Computed values

CaO (calcium oxide), indium on the calcium site, 1/27 substitution by GGA-PBEsol → total spin moment per cell 1 μB, highest spin magnetic moment among all atomic sites 0.251 μB
cotunnite hafnium oxide, cobalt on the hafnium site, 12.5% Co doping by r²SCAN (remark: doubtful) → total spin moment per cell 5 μB
CdHg2SeTe2 (No. 8), neutral cadmium interstitial, supercell of 36 atoms by r²SCAN (remark: doubtful) → total spin moment per cell 0.250 μB, highest spin magnetic moment among all atomic sites 0.075 μB
GaAl5Sb6 (No. 25), neutral gallium antisite on the antimony site (site 1 of 4), supercell of 48 atoms by HLE16 (remark: doubtful: the moment doesn't fit the electron count, so bands are partly filled on this k-mesh) → total spin moment per cell 1.51 μB, highest spin magnetic moment among all atomic sites 0.251 μB
palmierite-type strontium orthovanadate, gallium on the vanadium site, 1/4 substitution by GGA-PBEsol → total spin moment per cell 2 μB, highest spin magnetic moment among all atomic sites 0.445 μB
CrF5 (chromium pentafluoride) (No. 57), chlorine on the fluorine site (site 3 of 4), 1/20 substitution by rVV10 → total spin moment per cell 4 μB, highest spin magnetic moment among all atomic sites 0.860 μB
CsRbCa2Bi2 (P4mm), neutral Cs vacancy, 24-atom cell by TASK (remark: doubtful: the moment doesn't fit the electron count, so bands are partly filled on this k-mesh) → total spin moment per cell 0.501 μB, highest spin magnetic moment among all atomic sites 0.049 μB
MgIn2GeN4 (No. 121), copper on the magnesium site, 1/5 substitution by DFT-LDA (remark: doubtful: the run may have ended in a false, metastable or unconverged electronic or spin state) → total spin moment per cell 0.000 μB, highest spin magnetic moment among all atomic sites 0.000 μB
LiRaFeF6 (No. 149), neutral radium interstitial, supercell of 27 atoms by PBEsol+SOC → total spin moment per cell 12.99 μB, highest spin magnetic moment among all atomic sites 3.823 μB, maximum on-site orbital magnetic moment (absolute value) 0.143 μB
Ba2AlNbO6 (P4/mmm), neutral Al interstitial, 30-atom cell by GGA-PBEsol (remark: doubtful: the moment doesn't fit the electron count, so bands are partly filled on this k-mesh) → total spin moment per cell 1.631 μB, highest spin magnetic moment among all atomic sites 0.278 μB
monoclinic indium vanadate (No. 12), germanium on the indium site (site 2 of 2), 1/4 substitution by r²SCAN → total spin moment per cell 1 μB, highest spin magnetic moment among all atomic sites 0.181 μB
hexagonal InGaO3 (P63/mmc), Co substituting for Ga, 1 in 8 by BEEF-vdW (remark: doubtful: the run may have ended in a false, metastable or unconverged electronic or spin state) → total spin moment per cell 2.003 μB, highest spin magnetic moment among all atomic sites 1.682 μB